r²SCAN predicts that F_i in tetragonal WSi2 has a F binding energy (one added atom) of -2.76 eV, a volume occupied by a single inserted F atom of 15.9 Å^3 and a change in total cell magnetisation on addition of one fluorine atom of 0.00 μ_B.
r²SCAN predicts that interstitial F in PdGe64 (space group R-3m) has a F binding energy (one added atom) of 2.01 eV, a volume occupied by a single inserted F atom of 10.8 Å^3 and a change in total cell magnetisation on addition of one fluorine atom of 0.00 μ_B.
SCAN predicts that F_i in wurtzite-derived BeSiN2 has a F binding energy (one added atom) of -2.28 eV, a volume occupied by a single inserted F atom of 12.5 Å^3 and a change in total cell magnetisation on addition of one fluorine atom of 1 μ_B.
r²SCAN gives F_i in orthorhombic Pt7Ag3 (space group Amm2, orthorhombic) a F binding energy (one added atom) of -0.67 eV, a volume occupied by a single inserted F atom of 17.3 Å^3 and a change in total cell magnetisation on addition of one fluorine atom of 0.00 μ_B.